DFT results

diffusion of the interstitial F along the coincidence interface of tetragonal MoSi2(110) with Ta-terminated WC-type TaN(0001), matched at 4:9 surface cells, rotated by 0.1°, TaN strained by 2.8% and 2.5% by DFT-PBEsol (remark: the same calculation in r2SCAN missed its lab check; an idealized interface) → migration energy barrier in the [-111] direction 2.22 eV, in-plane diffusion barrier normal to [-111] 2.22 eV, lowest-direction migration energy relative to bulk 1.98 eV, migration barrier in the easiest direction minus the bulk's, plus the segregation energy -1.85 eV
Pd2Si [P-62m, #189], vacancy-mediated migration of tungsten, on Pd's site, paired with a vacancy of Pd by optB86b-vdW on r2SCAN geometries (remark: not checked against measurements; activation energies built on it missed their lab check) → diffusion barrier along [001] 1.56 eV, upper bound on the migration barrier for three-dimensional diffusion 2.06 eV, highest saddle-point energy for solute jumps, relative to the most stable solute–vacancy pair 1.56 eV